Task: estimate the PET-OMat-S (machine-learned potential) result for TaRuCo (P63/mmc).
Answer: bulk modulus 242 GPa

Q: What does DFT (r2SCAN) give for Cd3Sn2Se2Te3 (C2/m)?
A: The bulk modulus is 41 GPa.

Q: What does MACE-MPA-0 (machine-learned potential) give for V4Fe2NiPtSn4 (I-4)?
A: The bulk modulus is 130 GPa.

Q: What does EAM (force field) give for Ti5CuNi2 (P42/mmc)?
A: The bulk modulus is 115 GPa.

Q: What does DFT (r2SCAN) give for CaB2O4 (Cccm)?
A: The bulk modulus is 118 GPa.

Q: What does SevenNet-l3i5 (machine-learned potential) give for ScIn2Se4 (Imma)?
A: The bulk modulus is 44 GPa.

Task: estimate the PET-OMAD-S (machine-learned potential) result for TiPt3Ag2 (Cmmm).
Answer: bulk modulus 186 GPa

Task: estimate the SevenNet-l3i5 (machine-learned potential) result for MoIrNi (P21/m) (remark: doubtful: it relaxed to a cell whose proportions differ from the given one's by over 8%).
Answer: bulk modulus 273 GPa

Task: estimate the DFT (PBEsol) result for Pb2IrBiO6 (R-3).
Answer: bulk modulus 118 GPa

Task: estimate the PET-OMat-S (machine-learned potential) result for Hg2GaAlCl4 (Cm).
Answer: bulk modulus 4 GPa

Q: What does MACE-MPA-0 (machine-learned potential) give for Ba3CrN3 (Cmcm)?
A: The bulk modulus is 46 GPa.

Task: estimate the PET-OMat-S (machine-learned potential) result for BaAg2 (P6/mmm).
Answer: bulk modulus 31 GPa

Task: estimate the MACE-MPA-0 (machine-learned potential) result for AgSn2Sb (P4/mmm).
Answer: bulk modulus 46 GPa

Q: What does DFT (PBEsol) give for NiSeTe (P213)?
A: The bulk modulus is 101 GPa.

Task: estimate the DFT (PBEsol) result for Pb3HgSSe3 (Cm).
Answer: bulk modulus 34 GPa

Q: What does DFT (PBEsol) give for NbAg2 (Immm)?
A: The bulk modulus is 158 GPa.